Calculated properties

the reaction Mo((CH3)3CN)2(N(CH3)2)2* → Mo(CH3C(CH2)(CH3)N)((CH3)3CN)(N(CH3)2)2* + H* on Mo(110) precovered with 3.4 N(CH3)2 per nm² (1.75 nm² cell) was studied in rev-vdW-DF2 (remark: the layer rearranges into a higher form than its reference, and a lower one may exist), where its C-H distance in the transition state (breaking bond) equals 1.56 Å, its magnitude of the transition state's imaginary frequency (rigid slab) equals 1079 cm-1, its net Bader charge on the adsorbate in the transition state equals -1.68 e and its zero-point correction to the forward barrier equals -0.02 eV.
the reaction hfac* + O* → CF3C(O)CC(CF3)O* + OH* on Ir(111) (hfac: hexafluoroacetylacetonate) was studied in rev-vdW-DF2, where its C-H distance in the transition state (breaking bond) equals 1.29 Å, its H-O distance in the transition state (forming bond) equals 1.36 Å, its magnitude of the transition state's imaginary frequency (rigid slab) equals 997 cm-1, its net Bader charge on the adsorbate in the transition state equals -1.20 e and its zero-point correction to the forward barrier equals -0.12 eV.
Within rev-vdW-DF2, the surface dissociation step CH$_{3}$CNCH$_{3}$* + * → CH$_{3}$NCCH$_{2}$* + H* on Al/Ni-terminated NiAl(110) is found to have a C-H distance in the transition state (breaking bond) of 1.46 Å, a magnitude of the transition state's imaginary frequency (rigid slab) of 881 cm-1, a net Bader charge on the adsorbate in the transition state of -1.44 e and a zero-point correction to the forward barrier of -0.14 eV.
Within rev-vdW-DF2, cyclo[C(CC)CCHCHCHCH]* + * → cyclo[C(CC)CCCHCHCH]* + H* over Ru(10$\bar{1}$5) is found to have a C-H distance in the transition state (breaking bond) of 1.60 Å, a magnitude of the transition state's imaginary frequency (rigid slab) of 844 cm-1, a net Bader charge on the adsorbate in the transition state of -1.49 e and a zero-point correction to the forward barrier of -0.17 eV.
splitting of chemisorbed CH$_{2}$N into adsorbed HCN and a hydrogen adatom on Si-terminated TaSi$_{2}$(10$\bar{1}$2) was studied in rev-vdW-DF2 (remark: the surface itself rearranges), where its C-H distance in the transition state (breaking bond) equals 1.66 Å, its magnitude of the transition state's imaginary frequency (rigid slab) equals 984 cm-1, its net Bader charge on the adsorbate in the transition state equals -1.69 e and its zero-point correction to the forward barrier equals -0.19 eV.
Within rev-vdW-DF2, the H-transfer step from adsorbed CH$_{3}$N(CH$_{3}$)CHO to the Cu(111) surface, CH$_{3}$N(CH$_{3}$)CHO* → CH$_{3}$N(CH$_{3}$)CO* + H* is found to have a C-H distance in the transition state (breaking bond) of 1.57 Å, a magnitude of the transition state's imaginary frequency (rigid slab) of 947 cm-1, a net Bader charge on the adsorbate in the transition state of -0.29 e and a zero-point correction to the forward barrier of -0.20 eV.
the surface dissociation step CH$_{3}$CHCH* + * → CH$_{2}$CHCH* + H* on Hf/N-terminated HfN(100) was studied in rev-vdW-DF2, where its C-H distance in the transition state (breaking bond) equals 1.65 Å, its magnitude of the transition state's imaginary frequency (rigid slab) equals 800 cm-1, its net Bader charge on the adsorbate in the transition state equals -1.30 e and its zero-point correction to the forward barrier equals -0.15 eV.
Within rev-vdW-DF2, CHNH_ad → CNH_ad + H_ad on PtSi (011) (Si-terminated, axes b < a < c) is found to have a C-H distance in the transition state (breaking bond) of 1.75 Å, a magnitude of the transition state's imaginary frequency (rigid slab) of 895 cm-1, a net Bader charge on the adsorbate in the transition state of -0.84 e and a zero-point correction to the forward barrier of -0.21 eV.
splitting of chemisorbed CH$_{2}$C(CH)N into adsorbed CHC(CH)N and a hydrogen adatom on Si-terminated CoSi$_{2}$(111) was studied in rev-vdW-DF2, where its C-H distance in the transition state (breaking bond) equals 1.75 Å, its magnitude of the transition state's imaginary frequency (rigid slab) equals 673 cm-1, its net Bader charge on the adsorbate in the transition state equals -2.57 e and its zero-point correction to the forward barrier equals -0.18 eV.
the reaction CCHCHCHC* + O* → CCHCHCC* + OH* on Rh(211) was studied in rev-vdW-DF2, where its C-H distance in the transition state (breaking bond) equals 1.42 Å, its H-O distance in the transition state (forming bond) equals 1.21 Å, its magnitude of the transition state's imaginary frequency (rigid slab) equals 1419 cm-1, its net Bader charge on the adsorbate in the transition state equals -1.33 e and its zero-point correction to the forward barrier equals -0.15 eV.
the reaction Ti(C6H6)2* → Ti(cyclo[CCHCHCHCHCH])(C6H6)* + H* on Si-terminated C49-TiSi2(021) (axes a < c < b) was studied in rev-vdW-DF2, where its C-H distance in the transition state (breaking bond) equals 1.70 Å, its magnitude of the transition state's imaginary frequency (rigid slab) equals 220 cm-1, its net Bader charge on the adsorbate in the transition state equals -0.28 e and its zero-point correction to the forward barrier equals -0.13 eV.
Within rev-vdW-DF2, the reaction tmm* → CH2C(CH)CH2* + H* on Si-terminated tetragonal MoSi2(112) (tmm: trimethylenemethane) is found to have a C-H distance in the transition state (breaking bond) of 1.67 Å, a magnitude of the transition state's imaginary frequency (rigid slab) of 639 cm-1, a net Bader charge on the adsorbate in the transition state of -1.67 e and a zero-point correction to the forward barrier of -0.16 eV.
splitting of chemisorbed CH$_{2}$CHC into adsorbed CH$_{2}$CC and a hydrogen adatom on Al-terminated Al$_{3}$Ti(110) was studied in rev-vdW-DF2, where its C-H distance in the transition state (breaking bond) equals 1.65 Å, its magnitude of the transition state's imaginary frequency (rigid slab) equals 690 cm-1, its net Bader charge on the adsorbate in the transition state equals -2.59 e and its zero-point correction to the forward barrier equals -0.18 eV.
Within rev-vdW-DF2, the surface dissociation step CH$_{3}$O* + * → HCHO* + H* on Ni/Si-terminated NiSi(111) is found to have a C-H distance in the transition state (breaking bond) of 1.67 Å, a magnitude of the transition state's imaginary frequency (rigid slab) of 1000 cm-1, a net Bader charge on the adsorbate in the transition state of -1.08 e and a zero-point correction to the forward barrier of -0.19 eV.
the reaction cyclo[CCHCHCHCH]* → cyclo[CCCHCHCH]* + H* on Si-terminated ZrSi2(021) (axes c < a < b) was studied in rev-vdW-DF2, where its C-H distance in the transition state (breaking bond) equals 1.52 Å, its magnitude of the transition state's imaginary frequency (rigid slab) equals 1017 cm-1, its net Bader charge on the adsorbate in the transition state equals -1.91 e and its zero-point correction to the forward barrier equals -0.23 eV.
the H-transfer step from adsorbed CH$_{3}$N(C)CH$_{3}$ to the Co(0001) surface, CH$_{3}$N(C)CH$_{3}$* → CH$_{3}$N(C)CH$_{2}$* + H* was studied in rev-vdW-DF2, where its C-H distance in the transition state (breaking bond) equals 1.54 Å, its magnitude of the transition state's imaginary frequency (rigid slab) equals 993 cm-1, its net Bader charge on the adsorbate in the transition state equals -0.55 e and its zero-point correction to the forward barrier equals -0.16 eV.
Within rev-vdW-DF2, the H-transfer step from adsorbed CH$_{3}$CH$_{2}$CH to the Pt(111) surface, CH$_{3}$CH$_{2}$CH* → CH$_{3}$CH$_{2}$C* + H* (remark: the saddle has no imaginary mode on a rigid slab; the saddle is mainly another motion than the bond's breaking) is found to have a C-H distance in the transition state (breaking bond) of 1.19 Å, a net Bader charge on the adsorbate in the transition state of -0.01 e and a zero-point correction to the forward barrier of -0.05 eV.
Within rev-vdW-DF2, the reaction cyclo[CH2CH2CH2CHCHCH]* → chd* + H* on Al-terminated γ-TiAl(110) (chd: 1,3-cyclohexadiene) is found to have a C-H distance in the transition state (breaking bond) of 1.58 Å, a magnitude of the transition state's imaginary frequency (rigid slab) of 1114 cm-1, a net Bader charge on the adsorbate in the transition state of -1.09 e and a zero-point correction to the forward barrier of -0.20 eV.
the H-loss step CH$_{3}$CH* → CH$_{3}$C* + H* on the ScSi(010) slab (Sc/Si-terminated, bulk cell edges c < a < b) was studied in rev-vdW-DF2, where its C-H distance in the transition state (breaking bond) equals 1.60 Å, its magnitude of the transition state's imaginary frequency (rigid slab) equals 1040 cm-1, its net Bader charge on the adsorbate in the transition state equals -1.85 e and its zero-point correction to the forward barrier equals -0.13 eV.
Within rev-vdW-DF2, the reaction Me-amd* → CH3NC(CH2)NCH3* + H* on Si-terminated NiSi2(111) (Me-amd: N,N'-dimethylacetamidinate) is found to have a C-H distance in the transition state (breaking bond) of 1.60 Å, a magnitude of the transition state's imaginary frequency (rigid slab) of 867 cm-1, a net Bader charge on the adsorbate in the transition state of -1.48 e and a zero-point correction to the forward barrier of -0.20 eV.
Within rev-vdW-DF2, the dissociation of adsorbed CH$_{3}$C(CH$_{2}$)NH$_{2}$ into adsorbed CH$_{2}$C(CH$_{2}$)NH$_{2}$ and H on Mo/N-terminated β-Mo$_{2}$N(001) is found to have a C-H distance in the transition state (breaking bond) of 1.52 Å, a magnitude of the transition state's imaginary frequency (rigid slab) of 898 cm-1, a net Bader charge on the adsorbate in the transition state of -0.72 e and a zero-point correction to the forward barrier of -0.12 eV.
Within rev-vdW-DF2, the elementary step CH$_{3}$CN* + O* → CH$_{2}$CN* + OH* on W(110) is found to have a C-H distance in the transition state (breaking bond) of 1.52 Å, a H-O distance in the transition state (forming bond) of 1.17 Å, a magnitude of the transition state's imaginary frequency (rigid slab) of 1175 cm-1, a net Bader charge on the adsorbate in the transition state of -2.25 e and a zero-point correction to the forward barrier of -0.16 eV.
CH$_{2}$NH$_{2}$* → CHNH$_{2}$* + H* on Si-terminated TiSi(210) (b < c < a) was studied in rev-vdW-DF2, where its C-H distance in the transition state (breaking bond) equals 1.68 Å, its magnitude of the transition state's imaginary frequency (rigid slab) equals 1027 cm-1, its net Bader charge on the adsorbate in the transition state equals -0.96 e and its zero-point correction to the forward barrier equals -0.18 eV.
CH$_{3}$C_ad → CH$_{2}$C_ad + H_ad on IrSi (011) (Si-terminated, axes b < a < c) was studied in rev-vdW-DF2, where its C-H distance in the transition state (breaking bond) equals 1.50 Å, its magnitude of the transition state's imaginary frequency (rigid slab) equals 838 cm-1, its net Bader charge on the adsorbate in the transition state equals -0.86 e and its zero-point correction to the forward barrier equals -0.13 eV.
Within rev-vdW-DF2, splitting of chemisorbed CH$_{2}$CHCC into adsorbed CHCHCC and a hydrogen adatom on Al-terminated Al$_{3}$Ta(110) is found to have a C-H distance in the transition state (breaking bond) of 1.68 Å, a magnitude of the transition state's imaginary frequency (rigid slab) of 702 cm-1, a net Bader charge on the adsorbate in the transition state of -2.87 e and a zero-point correction to the forward barrier of -0.17 eV.
the surface dissociation step C$_{2}$H$_{6}$* + * → C$_{2}$H$_{5}$* + H* on Si/Ti-terminated Ti$_{5}$Si$_{3}$(0001) was studied in rev-vdW-DF2 (remark: the program warned about an electronic state), where its C-H distance in the transition state (breaking bond) equals 1.47 Å, its magnitude of the transition state's imaginary frequency (rigid slab) equals 914 cm-1, its net Bader charge on the adsorbate in the transition state equals -0.61 e and its zero-point correction to the forward barrier equals -0.14 eV.
H atom transfer from adsorbed W(CH$_{3}$) to the Si-terminated (112) surface of tetragonal WSi$_{2}$, leaving W(CH$_{2}$)* was studied in rev-vdW-DF2 (remark: the barrier may be too low, as DFT didn't follow the whole path), where its C-H distance in the transition state (breaking bond) equals 1.65 Å, its magnitude of the transition state's imaginary frequency (rigid slab) equals 820 cm-1, its net Bader charge on the adsorbate in the transition state equals -0.70 e and its zero-point correction to the forward barrier equals -0.08 eV.
Within rev-vdW-DF2, the reaction CH$_{3}$OH* → CH$_{2}$OH* + H* on Ru/Si-terminated CsCl-type RuSi(110) is found to have a C-H distance in the transition state (breaking bond) of 1.74 Å, a magnitude of the transition state's imaginary frequency (rigid slab) of 591 cm-1, a net Bader charge on the adsorbate in the transition state of -0.10 e and a zero-point correction to the forward barrier of -0.16 eV.
Within rev-vdW-DF2, splitting of chemisorbed CH$_{3}$NCH into adsorbed CH$_{2}$NCH and a hydrogen adatom on Al-terminated θ-CuAl$_{2}$(001) is found to have a C-H distance in the transition state (breaking bond) of 1.80 Å, a magnitude of the transition state's imaginary frequency (rigid slab) of 379 cm-1, a net Bader charge on the adsorbate in the transition state of -2.19 e and a zero-point correction to the forward barrier of -0.14 eV.
the surface dissociation step CH$_{3}$CHCH$_{2}$* + * → CH$_{3}$CHCH* + H* on Al/Rh-terminated RhAl(110) was studied in rev-vdW-DF2, where its C-H distance in the transition state (breaking bond) equals 1.70 Å, its magnitude of the transition state's imaginary frequency (rigid slab) equals 717 cm-1, its net Bader charge on the adsorbate in the transition state equals -0.42 e and its zero-point correction to the forward barrier equals -0.17 eV.
Within rev-vdW-DF2, the reaction CoCp2* → Co(cyclo[CCHCHCHCH])(Cp)* + H* on Co/Si-terminated CoSi(100) precovered with 20.5 Co per nm² (1.56 nm² cell) is found to have a C-H distance in the transition state (breaking bond) of 1.62 Å, a magnitude of the transition state's imaginary frequency (rigid slab) of 740 cm-1, a net Bader charge on the adsorbate in the transition state of -0.39 e and a zero-point correction to the forward barrier of -0.26 eV.